[PBEsol] Cu2ClBr [R-3m]: bulk modulus B0 = 67 GPa